DFT results

1. bare Cu(111) versus methylated amorphous SiO2 (a model of SiOCH), with 2.8 Si-CH3 and 1.4 OH per nm², initial uptake of RuO4 after the inhibitor trichloro(propyl)silane (100 Pa; a full layer wherever it stays), precursor partial pressure 10 Pa: transition-state theory on rev-vdW-DF2//r2SCAN+rVV10 (no better than guessing on published processes) (remark: this method missed its lab check on sticking probabilities; first steps on ideal surfaces, not a film's selectivity; one patch of a glass that a learned potential made; the slab may have a lower form; this approach missed its lab check on selectivity; uptake on Cu(111) is rough; uptake on SiOCH may be too low) log10 of the uptake rate ratio of Cu(111) to SiOCH at 150 °C 13.8, log10 of the uptake rate ratio of Cu(111) to SiOCH at 250 °C 11.9, log10 of the uptake rate ratio of Cu(111) to SiOCH at 350 °C 10.6